{"formula": "K2SrBe2F8", "sg": "R-3m", "case": "Mg substituting for Be, 1 in 8", "xc": "r2SCAN-L", "remark": "doubtful: it includes the strain energy of another functional's geometry", "substitutional energy [eV]": 0.42}